Simulation summary

Formula; Symmetry; System; Method; Remark; Result
reaction Mo(N(CH3)2)2* + H* → Mo(N(CH3)2)* + HN(CH3)2* on Mo(110); -; -; rev-vdW-DF2; this method puts whole depositions too far uphill; ΔE_rxn (species adsorbed separately) 1.32 eV
amorphous carbon-doped silicon oxide (SiCOH) with a methyl/Si molar ratio of one third (represented by Si30C10O55H30); -; reaction Si-O + HF → Si-F + H-O of one molecule with one Si-O bond, at one 1.61 Å bond picked as typical, with the attacked Si bonded to 4 O, and the leaving O to 2 Si at an angle of 132° to the bond, at the transition state; r2SCAN+rVV10; "the glass is a bond-switching model; the highest of 2 saddles"; "magnitude of the imaginary frequency with all other glass atoms fixed 489 cm-1; Si–O distance (attacked atom to leaving atom) 1.76 Å; distance between the attacked Si and the F of the molecule 1.88 Å; distance d(F–H) between the molecule's F and the H being transferred 1.27 Å; d(O_leaving–H_transferred) 1.12 Å"
Ta2N; P-31m; F_i diffusion, in the slowest direction, along [001]; PBEsol + harmonic transition-state theory on rescaled r2SCAN geometries and vibrations; "not checked against measurements; most of the impurity would be trapped at vacancies, so a measured diffusivity would be lower; reaching this path from the most stable site may cost more"; "common logarithm of the diffusion constant in m² s⁻¹ at 100 °C -23.0; common logarithm of the diffusion constant in m² s⁻¹ at 400 °C -15.5; common logarithm of the diffusion constant in m² s⁻¹ at 800 °C -12.1; apparent activation energy of the diffusion coefficient at 400 °C 1.24 eV; common logarithm of the diffusion frequency factor D₀ in m²/s at 400 °C -6.2"
bare Ir(111); -; "surface Ir atom (bonded to 9 Ir, and to N of the adsorbate; 0.2 Å above the adsorbate-free surface's top heavy atom) beside intact adsorbed N2, coverage 0.98 per nm²"; RPBE ΔSCF on r2SCAN+rVV10 geometries; -; "binding energy of the Ir 4f7/2 photoemission line (zero at the Fermi level, calibrated using one measured line) 60.93 eV; Ir 4f7/2 CLS relative to the substrate component 0.12 eV"